Calculated properties

[PW91] ordered Sn₀.₅Ge₀.₂₅Si₀.₂₅ in R3m, rhombohedral, (112̄0) slab, H-terminated 4.2 Å slab: conduction band minimum below the vacuum level = 3.3 eV
[r²SCAN] PbSbS₂Br in C2/m, monoclinic, (100) slab, 13.7-Å-thick slab: conduction band minimum below the vacuum level = 4.3 eV